First-principles data

compound & symmetry & case & method & remark & result \\
\hline
TlY$_{3}$ & Pm$\bar{3}$m, cubic & (111) plane strained biaxially by +0.75% & GGA-PBEsol & - & volume 27.6 Å³ per atom \\
C4H9P7 & P21/m & - & r²SCAN+D3(BJ) & - & calculated smallest direct gap 1.836 eV \\
CdGa$_{2}$Hf & P4/mmm, tetragonal & - & GGA-PBEsol & - & bulk modulus 109 GPa \\
IrSn$_{8}$ & P$\bar{6}$2m, hexagonal & - & r²SCAN+rVV10 & - & formation energy 0.01 eV per atom \\
In5GaAlP7 & #160 & +1.2% biaxial strain in the (0001) plane & r²SCAN & - & volume 24.6 Å³ per atom \\
NiTi$_{2}$Zn$_{5}$ & I4/mmm, tetragonal & - & r²SCAN+rVV10 & - & density of states within about 0.2 eV of the Fermi level 0.653 states/eV per atom \\
O$_{2}$Te & Ima2, orthorhombic & sheared by +1.5% between the [001] and [100] axes & r²SCAN & - & mean distance to the nearest neighbour 1.882 Å; shortest distance from O to its first shell of neighbours 1.857 Å; longest distance from O to its first shell of neighbours 2.119 Å \\
TaMoC2 & P-6m2 & +2.25% shear strain between [0001] and [11-20] & r²SCAN & - & calculated band gap 0.00 eV \\
Hg$_{3}$S$_{2}$Se & R3m, rhombohedral & - & GGA-PBEsol & - & shear modulus (Hill average) 14.97 GPa; Young's modulus (Hill average) 41.26 GPa; elastic constant C11 77.99 GPa; elastic constant C12 49.55 GPa; elastic constant C13 41.10 GPa; elastic constant C33 89.39 GPa \\
CaIrLa$_{2}$O$_{6}$ & R$\bar{3}$, rhombohedral & lattice parameters set to CaLa$_{2}$CoO$_{6}$ values & GGA-PBEsol & - & density of states within about 0.2 eV of the Fermi level 0.480 states/eV per atom; spin polarisation near the Fermi level -79.86 %; shear modulus (Hill average) 23.27 GPa; Young's modulus (Hill average) 67.17 GPa; elastic constant C11 291.2 GPa; elastic constant C12 196.7 GPa \\
AgGa$_{2}$NaSe$_{4}$ & I$\bar{4}$2m, tetragonal & - & r²SCAN & doubtful & hole mass (harmonic mean over directions) 0.854 m_e \\
Hf$_{2}$N$_{4}$VZr & Pmmm, orthorhombic & - & LDA & - & net magnetic moment 0.08 μB per atom \\
As$_{6}$GaIn$_{4}$Sc & Pmm2, orthorhombic & - & GGA-PBEsol & - & formation energy -0.29 eV per atom \\
Cd$_{3}$Hg$_{3}$Se$_{2}$Sn$_{2}$Te$_{6}$ & P1, triclinic & - & r²SCAN & - & formation energy -0.30 eV per atom \\
CsRb2MnO4 & I-42m & - & SCAN & - & calculated band gap 2.22 eV \\
MnCuSn & I4mm & at 8 GPa & LDA & - & net magnetic moment 0.93 μB per atom \\
Nb$_{3}$P$_{2}$ & P4/mbm, tetragonal & lattice parameters set to Nb$_{3}$B$_{2}$ values & HSE & - & calculated band gap 0.00 eV \\
Cs$_{3}$Na$_{3}$Sb$_{2}$ & P3m1, trigonal & lattice parameters set to Cs$_{3}$Na$_{3}$Bi$_{2}$ values & PBE0 & - & calculated smallest direct gap 1.170 eV \\
Bi$_{5}$InMg$_{2}$ & I4/mmm, tetragonal & - & GGA-PBEsol & - & density of states within about 0.2 eV of the Fermi level 0.600 states/eV per atom; elastic constant C13 49.09 GPa; elastic constant C33 45.07 GPa; elastic constant C44 9.81 GPa \\
AlNi$_{3}$Pd$_{3}$Ti$_{5}$ & Imm2, orthorhombic & - & r²SCAN & - & longest distance from Al to its first shell of neighbours 2.581 Å \\
CrLi$_{2}$NaO$_{4}$ & I$\bar{4}$2m, tetragonal & 5 GPa & HSE & - & net magnetic moment 0.12 μB per atom \\
MgHg2S3 & Cc & +2.4% uniaxial strain along [010] & r²SCAN & - & energy relative to the unstrained cell 2.073 meV/atom; uniaxial stress, positive in tension 1.150 GPa \\
Cd$_{3}$OSi & Imma, orthorhombic & - & HSE & doubtful: it includes the strain energy of another functional's geometry & formation energy -0.07 eV per atom \\
Ba$_{3}$Cl$_{2}$O$_{5}$Tb$_{2}$ & I4/mmm, tetragonal & +2.4% equibiaxial strain in (110), other strain components zero & SevenNet-l3i5 (machine-learned potential) & - & energy relative to the unstrained cell 9.829 meV/atom; mean in-plane stress, positive in tension 2.851 GPa \\